formula; space group; system; method; remark; result
SrAg3Al2; P6/mmm; -; HSE06; -; density of states within about 0.4 eV of the Fermi energy 0.384 states/eV per atom
Ag6Sn5; C2/m; neutral Ag monovacancy (V_Ag) (12-fold site), 33-atom supercell; LDA; -; density of states within about 0.4 eV of the Fermi energy 0.364 states/eV per atom
ZrPt2Se4Te2; P3m1; neutral antisite Zr on the Pt sublattice (Zr_Pt) (next to 3 Se and 3 Te), 36-atom supercell; vdW-DF3-opt2; -; density of states within about 0.4 eV of the Fermi energy 0.272 states/eV per atom
Cu3Al; I4/mmm; Pd substituting for Cu (site 2 of 2), 16.7% Pd; PBEsol; -; density of states within about 0.4 eV of the Fermi energy 0.319 states/eV per atom
TaWMoP3; P-6m2; Cr substituting for Mo, 1 in 6; SOGGA; -; density of states within about 0.4 eV of the Fermi energy 0.446 states/eV per atom
CaYTeSe; R3m; -; PBEsol; -; density of states within about 0.4 eV of the Fermi energy 0.382 states/eV per atom
Hf6TiC5N2; Cm; neutral Hf monovacancy (V_Hf) (site 1 of 6), 42-atom supercell; HSE06; doubtful: the average over energy may be far from the value at the Fermi level itself, and can even change the other way; density of states within about 0.4 eV of the Fermi energy 0.086 states/eV per atom
HfTi5N5; C2/m; W at the Hf position (W_Hf), 1 of 4 replaced; r2SCAN+SOC; -; density of states within about 0.4 eV of the Fermi energy 0.465 states/eV per atom
Sc3Ir2Sn; P4/mmm; neutral O in an interstitial position (O_i), 24-atom supercell; PBEsol; -; density of states within about 0.4 eV of the Fermi energy 0.419 states/eV per atom
WMo8; I4/mmm; neutral antisite W on the Mo sublattice (W_Mo) (next to 6 Mo and 2 W), 27-atom supercell; LDA; -; density of states within about 0.4 eV of the Fermi energy 0.644 states/eV per atom
MgYSn2; I-42m; -; BLYP; -; density of states within about 0.4 eV of the Fermi energy 0.290 states/eV per atom
SrLa3Ti4O12; Pmm2; N substituting for O (site 2 of 6), 1 in 24; r2SCAN; -; density of states within about 0.4 eV of the Fermi energy 0.347 states/eV per atom
WFeCo2; P4/mmm; Au substituting for Fe, 1 in 8; HSE06; -; density of states within about 0.4 eV of the Fermi energy 0.394 states/eV per atom
VIr3; Pm-3m; Ta at the vanadium position (Ta_V), 1 of 8 replaced; HSE06; -; density of states within about 0.4 eV of the Fermi energy 0.338 states/eV per atom
delta-AuSn; -; -; v2-sregTM; -; density of states within about 0.4 eV of the Fermi energy 0.330 states/eV per atom
MgCd5Ga2; Amm2; -; LDA; -; density of states within about 0.4 eV of the Fermi energy 0.343 states/eV per atom
CaYAu2Ga4; Amm2; Mg at the Ca position (Mg_Ca), 1 of 4 replaced; r2SCAN; -; density of states within about 0.4 eV of the Fermi energy 0.264 states/eV per atom
Sc4As2SeS; P2/m; Cl at the S position (Cl_S), 1 of 4 replaced; r2SCAN+SOC; -; density of states within about 0.4 eV of the Fermi energy 0.429 states/eV per atom
V3Ni; Pm-3n; Mo at the vanadium position (Mo_V), 1 of 24 replaced; vdW-DF2; -; density of states within about 0.4 eV of the Fermi energy 1.369 states/eV per atom
TaSn4S6Se4; P3m1; As at the S position (As_S) (site 6 of 6), 1 of 18 replaced; TASK; -; density of states within about 0.4 eV of the Fermi energy 0.254 states/eV per atom
GdCu2O4; I41/a; neutral Gd vacancy, 28-atom cell; HSE06; -; "density of states within about 0.4 eV of the Fermi energy 0.080 states/eV per atom; DOS spin polarization near E_F 87.59 %; net spin magnetisation per cell 22 Bohr magnetons; maximum spin magnetic moment on a single atom 6.954 Bohr magnetons"
SrMgPdSi2; I-4m2; -; SCAN+rVV10; -; density of states within about 0.4 eV of the Fermi energy 0.327 states/eV per atom
NbSnS3Se; P3m1; As substituting for S (site 6 of 6), 1 in 18; rVV10; -; density of states within about 0.4 eV of the Fermi energy 0.380 states/eV per atom
In3Se2S2; R3m; N substituting for S (site 1 of 2), 1 in 8; LDA; -; density of states within about 0.4 eV of the Fermi energy 0.246 states/eV per atom
AlB2-type WB2; P6/mmm; -; rev-vdW-DF2; -; density of states within about 0.4 eV of the Fermi energy 0.455 states/eV per atom
Ca3Cu8Ga3; P-1; Hf at the Ca position (Hf_Ca) (15-fold site), 1 of 6 replaced; HISS; -; density of states within about 0.4 eV of the Fermi energy 0.322 states/eV per atom
Ti3Sn; Pm-3n; Sb substituting for Sn, 1 in 8; r2SCAN+SOC; -; density of states within about 0.4 eV of the Fermi energy 1.422 states/eV per atom
α-molybdenum diboride; -; -; PBEsol; -; density of states within about 0.4 eV of the Fermi energy 0.482 states/eV per atom
Ga5Al3N5P3; P3m1; Si at the Ga position (Si_Ga) (site 4 of 5), 1 of 15 replaced; LDA; -; density of states within about 0.4 eV of the Fermi energy 0.110 states/eV per atom
Pd3AuZn4; P4/mmm; Cu at the Au position (Cu_Au), 1 of 4 replaced; r2SCAN; -; density of states within about 0.4 eV of the Fermi energy 0.272 states/eV per atom
Ti2Ta5Nb; I4/mmm; neutral antisite Ta on the Ti sublattice (Ta_Ti), 32-atom supercell; PBEsol; -; density of states within about 0.4 eV of the Fermi energy 1.453 states/eV per atom
In6Al2N5P3; P1; -; LDA; -; density of states within about 0.4 eV of the Fermi energy 0.039 states/eV per atom